| compound | symmetry | system | method | remark | result |
|---|---|---|---|---|---|
| InGaZnO4 | P2/m | Ir on Ga's site, Ga and Zn ordered in rows, charge +3, spin 1/2, about Cs symmetry, nucleus: In with 6 O at 2.15 to 2.23 Å, 4.87 Å from the atom with the most spin | DD-PBE0 on HSE06 geometries | the isotropic part lacks core polarization | Fermi contact hyperfine parameter a of ¹¹⁵In -12.3 MHz; axial component of the ¹¹⁵In hyperfine tensor, (A∥ − a_iso)/2 -0.18 MHz |
| initially bare ZrO2(-111) (monoclinic phase), 3.0 O/nm² exchanged, 2 Cl in for every O out | - | periodic surface cell, 1.33 nm² in area | r2SCAN+rVV10 | - | ⟨q_Bader⟩, added Cl, CN_Zr = 2 -0.68 e; mean Cl-Zr bond length for added chlorine bonded to 2 Zr 2.652 Å |
| gas-phase ligand exchange between SiH2Cl2 and Zn(C2H5)2 to form SiH2ClCH2CH3 and Zn(C2H5)Cl | - | - | CCSD(T)//ωB97X-D3(BJ) | not checked against measurements; its basis overbinds saddles with such heavy atoms, so the barrier is probably too low | singlet TS enthalpy relative to isolated reactants (T = 298 K) 75.1 kJ/mol |
| wurtzite gallium mononitride | P6_3mc | point defect K_Ga, charge state -2, free-carrier scattering neglected, defect concentration 1 × 10²⁰ cm⁻³, directionally averaged | HSE06 (partly with r2SCAN force constants) + T-matrix and Boltzmann transport | the same calculation in r2SCAN missed its lab check on dopants that give free carriers; the defect's scattering is probably a little low | thermal conductivity (lattice part, 200 K) 136 W/m·K; thermal conductivity (lattice part, 400 K) 79.1 W/m·K; thermal conductivity (lattice part, 600 K) 58.4 W/m·K |